DFT results

r2SCAN predicts that intermetallic Ti3Ni4 (R-3) has a formation energy of -0.4 eV per atom. PBEsol predicts that the hafnium molybdenum nitride HfMo2N3 (C2/m) (remark: doubtful: it includes the strain energy of another functional's geometry) has a formation energy of -1.1 eV per atom. PBEsol predicts that aluminum tantalate (AlTaO4) (Pc) has a formation energy of -3.0 eV per atom. revPBE predicts that ordered Ga0.5Al0.5As (Ima2) (remark: doubtful: it includes the strain energy of another functional's geometry) has a formation energy of -0.4 eV per atom. PBE gives cubic double perovskite La2CoFeO6 a formation energy of -2.3 eV per atom. SevenNet-0+D3(BJ) (machine-learned potential) gives tetragonal strontium zirconate a formation energy of -3.4 eV per atom. In the lab, SrZrO3 (Pnma) shows a formation enthalpy of -3.686 eV/atom (298 K). r2SCAN gives the indium gallium aluminum antimonide InGaAlSb3 (Cm) (ordered, space group Cm, 57% unlike pairs) a formation energy of -0.2 eV per atom. PBEsol predicts that Ga8P5N2Sb (R3m) has a formation energy of -0.2 eV per atom. PBEsol predicts that the iron platinum boride FePt3B4 (Cm) has a formation energy of -0.1 eV per atom. optB88-vdW predicts that TlGaSeTe (P4mm) (remark: doubtful: it includes the strain energy of another functional's geometry) has a formation energy of -0.1 eV per atom. PET-MAD-S 1.6 (machine-learned potential) gives L12 PdCu3 (starting from the Pm-3m structure) a formation energy of -0.1 eV per atom. PET-OMAD-S (machine-learned potential) gives Cd2AsCl (R3m) a formation energy of -0.3 eV per atom.